We ran rev-vdW-DF2 on the conversion of adsorbed CH2CCH and adsorbed oxygen into adsorbed CHCCH and adsorbed OH on Rh(100) and found that its transition-state C–H bond length for the bond being broken is 1.47 angstrom, its d(H–O) at the transition state for the incipient bond is 1.14 angstrom, its ν‡ (magnitude of the imaginary frequency, fixed slab) is 1015 cm^-1, its net charge on the adsorbate at the saddle point (Bader partitioning) is -0.92 e and its zero-point energy correction to the forward activation energy is -0.14 eV.
When the Fe3(CO)9S2 crystal (2 formula units per primitive cell of the P-1 molecular crystal) is calculated with rev-vdW-DF2 (remark: this method missed its lab check on differences between like compounds), the ΔE_ZPE (gas minus crystal) is -4.0 kJ mol⁻¹.
When the reaction O(surface) + 2 HF(g) → 2 F(surface) + H2O(g) on fluorinated monoclinic ZrO2(001), with 7.5 bridging F per nm², after replacing 1.9 O per nm² by 2 F each (1.07 nm² cell) is calculated with RPBE//r²SCAN+rVV10 (remark: not checked against measurements; a rebuilt layer, which a real surface needn't reach), the mean energy change of the reaction on going from zero to this coverage is -1.25 eV and the ΔEr averaged over the coverage interval starting at 0.9 nm⁻² and ending at this coverage is -1.22 eV.
When the SiI2-elimination step cyclo[C(CH3)(SiI2)CHCHCHCH]* → (MeCp)* + SiI2* on an Si-terminated ZrSi2(021) slab (cell axes ordered c < a < b) is calculated with r²SCAN+rVV10//rev-vdW-DF2 (remark: not checked against measurements), the reaction energy with each species adsorbed separately is -0.82 eV.